hexagonal IrRhCu₆ in P6̄m2, No. 187, neutral carbon interstitial, 24-atom cell
functional: r2SCAN meta-GGA
largest displacement of a host atom: 0.139 Å

CdI2-type HfS₂, neutral hafnium self-interstitial, under -3% of biaxial strain in the (0001) plane, 27-atom cell
functional: PBE+D3(BJ)
largest displacement of a host atom: 0.140 Å

orthorhombic In₃NPAs in Imm2, No. 44, neutral oxygen interstitial, 30-atom cell
functional: DFT (PBEsol)
largest displacement of a host atom: 0.621 Å

ZnAl2O4 spinel in Fd-3m, neutral O interstitial, 28-atom cell
functional: DFT (PBEsol)
largest displacement of a host atom: 0.686 Å

MnS in R-3m, neutral O interstitial, 28-atom cell
functional: DFT (PBEsol)
largest displacement of a host atom: 0.682 Å

rhombohedral Mg₂SSe in R3̄m, No. 166, neutral magnesium self-interstitial, 28-atom cell
functional: DFT (PBE)
largest displacement of a host atom: 0.801 Å

orthorhombic InGa₅As₆ in Pmm2, No. 25, neutral arsenic self-interstitial, 24-atom cell
functional: DFT (PBEsol)
largest displacement of a host atom: 1.325 Å

cubic Hf₄CN₃ in Pm3̄m, No. 221, neutral hydrogen interstitial, 32-atom cell
functional: r2SCAN meta-GGA
largest displacement of a host atom: 0.144 Å

hexagonal MoSeTe in P6̄m2, No. 187, neutral molybdenum self-interstitial, under -0.75% of biaxial strain in the (0001) plane, 24-atom cell
functional: rev-vdW-DF2
largest displacement of a host atom: 1.097 Å

orthorhombic InGaAl₂Sb₄ in Pmm2, No. 25, neutral hydrogen interstitial, 32-atom cell
functional: DFT (PBEsol)
largest displacement of a host atom: 0.625 Å

trigonal HfPt₂Se₆ in P3̄m1, No. 164, neutral oxygen interstitial, 36-atom cell
functional: PBE+D3(BJ)
largest displacement of a host atom: 1.049 Å

tetragonal YOCl in P4/nmm, No. 129, neutral hydrogen interstitial, 24-atom cell
functional: DFT (PBE)
largest displacement of a host atom: 0.281 Å

rocksalt TaC, neutral oxygen interstitial, 32-atom cell
functional: DFT (PBE)
largest displacement of a host atom: 0.359 Å

hexagonal LiI in P6₃mc, No. 186, neutral lithium self-interstitial, under -1.2% of biaxial strain in the (0001) plane, 36-atom cell
functional: DFT (PBE)
largest displacement of a host atom: 0.474 Å

Al, neutral oxygen interstitial, 27-atom cell
functional: DFT (PBEsol)
largest displacement of a host atom: 0.132 Å

LuScFe4O8 in C2/m, neutral Lu interstitial, 28-atom cell
functional: DFT (PBEsol)
remark: not the ground state
largest displacement of a host atom: 1.267 Å

orthorhombic SnSi₃Ge₄ in Amm2, No. 38, neutral tin self-interstitial, 32-atom cell
functional: DFT (PBEsol)
largest displacement of a host atom: 1.316 Å

monoclinic WMoTe₄ in P2₁/m, No. 11, neutral oxygen interstitial, 24-atom cell
functional: rVV10
largest displacement of a host atom: 1.343 Å

hexagonal HgZnS₂ in P6₃mc, No. 186, neutral copper interstitial, 32-atom cell
functional: DFT (PBEsol)
largest displacement of a host atom: 0.174 Å

rocksalt LaSb in Fm3̄m, No. 225, neutral antimony self-interstitial, 32-atom cell
functional: r2SCAN meta-GGA
largest displacement of a host atom: 0.273 Å

orthorhombic PtSi in Pnma, No. 62, neutral platinum self-interstitial, 32-atom cell
functional: DFT (PBEsol)
largest displacement of a host atom: 0.386 Å

NiSi in Pmmn, neutral O interstitial, 32-atom cell
functional: r2SCAN meta-GGA
largest displacement of a host atom: 0.477 Å

orthorhombic Ga₃Al₃P₄As₂ in Pmm2, No. 25, neutral hydrogen interstitial, 24-atom cell
functional: DFT (PBE)
largest displacement of a host atom: 0.507 Å

tetragonal In₃P₂As in I4̄m2, No. 119, neutral phosphorus self-interstitial, 30-atom cell
functional: DFT (PBE)
largest displacement of a host atom: 0.970 Å

orthorhombic LaAlO₃ in Imma, No. 74, neutral hydrogen interstitial, 40-atom cell
functional: DFT (PBE)
largest displacement of a host atom: 0.402 Å

trigonal CdMgS₂ in P3m1, No. 156, neutral oxygen interstitial, 36-atom cell
functional: DFT (PBE)
largest displacement of a host atom: 0.685 Å

tetragonal PbSe in I4/mmm, No. 139, neutral lithium interstitial, under +1% of biaxial strain in the (001) plane, 32-atom cell
functional: DFT (PBEsol)
largest displacement of a host atom: 0.330 Å

trigonal Cd₃SSeTe in P3m1, No. 156, neutral cadmium self-interstitial, 24-atom cell
functional: DFT (PBE)
largest displacement of a host atom: 0.159 Å

Pt, neutral nitrogen interstitial, 27-atom cell
functional: DFT (PBEsol)
largest displacement of a host atom: 0.183 Å

orthorhombic TiVO₄ in Cmmm, No. 65, neutral hydrogen interstitial, 24-atom cell
functional: DFT (PBEsol)
largest displacement of a host atom: 0.394 Å

tetragonal RuO₂ in P4₂/mnm, No. 136, neutral oxygen self-interstitial, 24-atom cell
functional: r2SCAN meta-GGA
largest displacement of a host atom: 0.680 Å

trigonal ZrSn₄S₁₀ in P3̄m1, No. 164, neutral tin self-interstitial, 45-atom cell
functional: PBE+D3(BJ)
largest displacement of a host atom: 0.539 Å